Simulation summary

- Li2BiVO6 (R3), on the lattice of Li2BiNbO6: PBE0 calculated minimum direct energy gap 3.236 eV
- rhombohedral ordered CoGe0.25Si0.75 (R3), ε_[0001] = +1.5%, uniaxial: DFT-PBEsol V/N 11.0 Å³ per atom